PBE predicts that S6Sn3Te2Zr [Cm] ((001) plane strained biaxially by +2.4%) has an a-axis lattice constant of 13.49 Å, a unit cell dimension b of 8.323 Å, a lattice parameter c of 7.268 Å, a mass density of 4.337 g/cc, an average nearest-neighbor distance of 2.636 Å and a shortest Zr–neighbor distance in the first coordination shell of 2.526 Å.

PBE gives PbTiO3 (lead titanium oxide) [Amm2] ((001) plane strained biaxially by +1.5%) an a-axis lattice constant of 3.972 Å, a unit cell dimension b of 5.780 Å, a lattice parameter c of 5.795 Å, a mass density of 7.566 g/cc, an average nearest-neighbor distance of 1.988 Å and a shortest Pb–neighbor distance in the first coordination shell of 2.413 Å. As measured, unstrained PbTiO3 (P4mm) has a density of 7.72 g/cm³ (ceramic).

PBE gives CCu2OV6 [P4/mmm] ((001) plane strained biaxially by -1.5%) an a-axis lattice constant of 3.867 Å, a lattice parameter c of 7.922 Å, a mass density of 6.460 g/cc, an average nearest-neighbor distance of 2.102 Å, a shortest O–neighbor distance in the first coordination shell of 1.933 Å and a first-shell O bond distance (max.) of 1.986 Å.

rev-vdW-DF2 predicts that WMoTe4 [P-6m2] (at 4.5 GPa) has an a-axis lattice constant of 3.467 Å, a lattice parameter c of 13.45 Å, a mass density of 9.367 g/cc, an average nearest-neighbor distance of 2.712 Å, a shortest W–neighbor distance in the first coordination shell of 2.716 Å and a first-shell W bond distance (max.) of 2.716 Å.

PBE predicts that intermetallic Mn2Fe3Ni5 [P2/m] ((001) plane strained biaxially by -1.5%) has an a-axis lattice constant of 6.146 Å, a unit cell dimension b of 2.559 Å, a lattice parameter c of 7.541 Å, a mass density of 8.241 g/cc, an average nearest-neighbor distance of 2.492 Å and a shortest Ni–neighbor distance in the first coordination shell of 2.483 Å.

PBE gives TiAl3C3 [P63/mmc] (-2% biaxial strain in the (0001) plane) an a-axis lattice constant of 3.244 Å, a lattice parameter c of 16.53 Å, a mass density of 3.635 g/cc, an average nearest-neighbor distance of 2.013 Å, a shortest Al–neighbor distance in the first coordination shell of 1.873 Å and a first-shell Al bond distance (max.) of 2.047 Å.

PBE predicts that AgCu3O8 (silver copper oxide) [Amm2] has an a-axis lattice constant of 9.627 Å, a unit cell dimension b of 2.871 Å, a lattice parameter c of 10.29 Å, a mass density of 4.982 g/cc and an average nearest-neighbor distance of 1.904 Å.

PBE gives ferroelectric LiNbO3 [R3c] (+1.2% uniaxial strain along [0001]) an a-axis lattice constant of 5.171 Å, a lattice parameter c of 14.17 Å, a mass density of 4.489 g/cc, an average nearest-neighbor distance of 1.923 Å, a shortest Li–neighbor distance in the first coordination shell of 2.082 Å and a first-shell Li bond distance (max.) of 2.268 Å. Measurements on unstrained LiNbO3 (trigonal, R3c) find a = 5.148 Å (single crystal) and a density of 4.64 g/cm³ (X-ray density).

PBEsol predicts that As2Cd3I2Mn [P3m1] (+1% strain applied along the [1-100] axis) has an a-axis lattice constant of 4.488 Å, a lattice parameter c of 14.80 Å, a mass density of 5.161 g/cc, an average nearest-neighbor distance of 2.613 Å, a shortest As–neighbor distance in the first coordination shell of 2.398 Å and a first-shell As bond distance (max.) of 2.585 Å.

PBE predicts that ordered Hf0.4Zr0.6O2 [I4/mmm] has an a-axis lattice constant of 3.606 Å, a lattice parameter c of 25.50 Å, a mass density of 7.919 g/cc, an average nearest-neighbor distance of 2.205 Å, a shortest Zr–neighbor distance in the first coordination shell of 2.212 Å and a first-shell Zr bond distance (max.) of 2.214 Å.

PBE gives BiKO6SrZr [F-43m] an a-axis lattice constant of 8.382 Å, a mass density of 5.898 g/cc and an average nearest-neighbor distance of 2.262 Å.

PBE gives Zr9Mn4P (zirconium manganese phosphide) [Cmcm] an a-axis lattice constant of 8.445 Å, a unit cell dimension b of 14.58 Å and a lattice parameter c of 8.521 Å.